Calculated properties

r²SCAN gives K₃(B₁₂H₁₂)I (R-3m) a formation energy of -0.50 eV/atom.